{"compound": "fluorite CaF2", "system": "Ir substituting for Ca", "method": "r2SCAN meta-GGA", "remark": "this charge state isn't settled", "distance from the Ir atom to its nearest neighbour, F (charge +3) [Å]": 2.02, "displacement of the Ir atom from the lattice site (charge +3) [Å]": 0.00, "distance from the Ir atom to its nearest neighbour, F (charge +2) [Å]": 2.01, "displacement of the Ir atom from the lattice site (charge +2) [Å]": 0.00, "distance from the Ir atom to its nearest neighbour, F (charge +1) [Å]": 2.05, "displacement of the Ir atom from the lattice site (charge +1) [Å]": 0.00}